Calculated properties

[PBEsol+D3(BJ)] Ba2InSbP (space group P21/m), at 2 GPa: calculated band gap Eg = 0.0 eV
[rSCAN] monoclinic HfO2 (space group P21/c): electron band mass = 1.45 m₀